Crystal  Symmetry  System  Theory  Result
ZnSiCS  R3m  (11-20) surface, slab thickness = 8.2 Å  PBEsol+D3(BJ)  computed band gap 0.71 eV
TiPt3Si4  Pm  neutral Pt vacancy (site 1 of 3), 32-atom cell  DFT-PBEsol  density of states within about 0.4 eV of the Fermi level 0.498 states/eV per atom
ZnNiLaSi  Cmmm  (100) surface, slab thickness = 10.4 Å  DFT-r2SCAN  work function 3.61 eV
CoCu2Al  R-3m  neutral Al vacancy, 36-atom cell, from the pure elements  DFT-PBEsol  formation energy 0.35 eV